the reaction Ru(EtCp)2* → Ru(cyclo[C(CH2CH3)CCHCHCH])(EtCp)* + H* on Ru(10-15) precovered with 5.9 CO per nm² (1.69 nm² cell) was studied in harmonic transition-state theory on optB88-vdW//rev-vdW-DF2 (remark: the same calculation in rev-vdW-DF2 missed its lab check on clean surfaces' barriers; the barrier may be too low, as DFT didn't follow the whole path; any barrier to entering the layer is left out; may be too fast, as any rise to the separated fragments isn't counted), where its log10 of the reaction probability per collision from the gas (300 °C, if the layer doesn't block it) equals 0.0.
Within harmonic transition-state theory on r2SCAN+rVV10//rev-vdW-DF2, the reaction H2O2* → 2 OH* on Ir(111) precovered with 1.9 (Cp) per nm² (1.61 nm² cell) (remark: the same calculation in rev-vdW-DF2 missed its lab check on clean surfaces' barriers; the layer has a lower arrangement that the search missed; any barrier to entering the layer is left out) is found to have a log10 of the reaction probability per collision from the gas (300 °C, if the layer doesn't block it) of 0.0.
Within harmonic transition-state theory on optB88-vdW//rev-vdW-DF2, MoO$_2$Br$_2$* → MoOBr$_2$* + O* on Mo(321) precovered with 7.2 CO/nm² (1.11 nm² cell) (remark: the same calculation in rev-vdW-DF2 missed its lab check on clean surfaces' barriers; the layer rearranges into a higher form than its reference, and a lower one may exist; may be too fast, as any rise to the separated fragments isn't counted) is found to have a log10 of the reaction probability per collision from the gas (300 °C, if the layer doesn't block it) of 0.0.
the reaction HCOOH* → HCOO* + H* on Rh(111) precovered with 1.3 hfac per nm² (1.57 nm² cell, hfac: hexafluoroacetylacetonate) was studied in harmonic transition-state theory on optB88-vdW//rev-vdW-DF2 (remark: the same calculation in rev-vdW-DF2 missed its lab check on clean surfaces' barriers; any barrier to entering the layer is left out), where its log10 of the reaction probability per collision from the gas (300 °C, if the layer doesn't block it) equals 0.0.